DFT results

Compound & Symmetry & Case & Method & Net spin moment of the cell [μB] & Largest spin moment on one atom [μB] \\
\hline
rock-salt ScN & Fm3̄m & Ru_{Sc} defect, sublattice concentration 1/16 & DFT-LDA & 1 & 0.516 \\
ZrSn₂S₃Se₃ & P3m1 & P_{S} defect (site 3 of 3), sublattice concentration 1/12 & r2SCAN meta-GGA & 1 & 0.415 \\
Cd₃ZnS₃Te & P3m1 & Mn_{Zn} defect, sublattice concentration 1/4 & r2SCAN meta-GGA & 5 & 4.428 \\
In₆Ga₂TeSe₇ & - & Cd_{In} defect (site 3 of 6) in a sheet, sublattice concentration 1/12 & GGA-PBEsol & 1 & 0.100 \\